crystal; space group; theory; result
thorutite (thorium titanate); -; BSE on r2SCAN; "O K-edge XLD 2.85 Mb; BSE core-exciton binding energy of the first O K-edge peak 1.3 eV"
ordered CdSe0.2S0.8; R3m; HSE06; "computed smallest direct gap 1.67 eV; ρ_calc 4.88 g cm⁻³; energy above the convex hull of competing phases 7 meV atom⁻¹"